formula  symmetry  case  theory  maximum S²σ/τ at 300 K [×10¹⁰ W/(m K² s)]  maximum S²σ/τ at 600 K [×10¹⁰ W/(m K² s)]  maximum S²σ/τ at 900 K [×10¹⁰ W/(m K² s)]
rhombohedral Sr3Nb2O8  R-3m, #166  holes  HSE06 + spin-orbit coupling  27  35  35